Computed values

r2SCAN + SOC predicts that electrons in Bi$_{2}$O$_{6}$Sr (space group P$\bar{3}$1m) has a thermopower at 300 K for a doping level of 1e+18 cm⁻³ of -384 uV/K, a thermopower at 300 K for a doping level of 1e+19 cm⁻³ of -195 uV/K and a thermopower at 300 K for a doping level of 1e+20 cm⁻³ of -61 uV/K. r2SCAN meta-GGA predicts that S$_{6}$V$_{5}$ (space group P$\bar{3}$1c) has a root-mean-square displacement of vanadium along the c axis at 298 K of 0.068 Å, a r.m.s. amplitude of thermal vibration of V transverse to the c-axis at T = 298 K of 0.078 Å, a root-mean-square displacement of sulfur along the c axis at 298 K of 0.076 Å and a r.m.s. amplitude of thermal vibration of S transverse to the c-axis at T = 298 K of 0.071 Å.